DFT results

Ce<sub>2</sub>Ru<sub>2</sub>Al<sub>2</sub>C in C2/m, -0.5% [100] uniaxial strain / PBEsol / density of states within about 0.2 eV of the Fermi level 1.768 states/eV per atom / spin polarisation near the Fermi level 46.75 % / largest spin moment on one atom 0.369 μB / energy relative to the unstrained cell 0.044 meV/atom / uniaxial stress, positive in tension -0.309 GPa
Lu<sub>2</sub>Fe<sub>2</sub>O<sub>3</sub>Se<sub>2</sub> in I4/mmm, using the Pr<sub>2</sub>Fe<sub>2</sub>O<sub>3</sub>Se<sub>2</sub> cell parameters / PBEsol / net magnetic moment 0.83 μB per atom
Ca<sub>2</sub>AsI in P3m1 / PBEsol / formation energy -1.44 eV per atom
CSe<sub>2</sub> in Pnma, P = 8 GPa / HSE06+D3 / lattice constant a 8.052 Å / lattice constant b 5.761 Å / lattice constant c 5.221 Å / density 4.661 g/cm³ / mean distance to the nearest neighbour 1.682 Å / shortest distance from C to its first shell of neighbours 1.681 Å
O3-LiNiO<sub>2</sub> / TPSS / density of states within about 0.2 eV of the Fermi level 0.559 states/eV per atom / mean Fermi velocity 1.722 10⁵ m/s / spin polarisation near the Fermi level 100 % / largest spin moment on one atom 0.819 μB
SnGe<sub>3</sub>S<sub>4</sub> in Pmmm, P = 0.5 GPa / r2SCAN / volume 20.7 Å³ per atom
marcasite-type RhN<sub>2</sub> / r2SCAN / volume 9.2 Å³ per atom
Y<sub>2</sub>ScNbO<sub>7</sub> in Cmcm / MACE-MPA-0 (machine-learned potential) / formation energy -3.31 eV per atom
Ba<sub>4</sub>Mo<sub>2</sub>SO<sub>7</sub> in C2/m / mBEEF / density of states within about 0.4 eV of the Fermi level 0.391 states/eV per atom
Pb2AlTaO6 in P4/mmm, on the lattice of Pb2FeTaO6 / r2SCAN / median energy of the optical transitions 6.425 eV
ZrCoGe<sub>2</sub> in P4/nmm / r2SCAN / volume 16.0 Å³ per atom
PtCo<sub>4</sub>Pd in P3m1 / LDA / net magnetic moment 1.24 μB per atom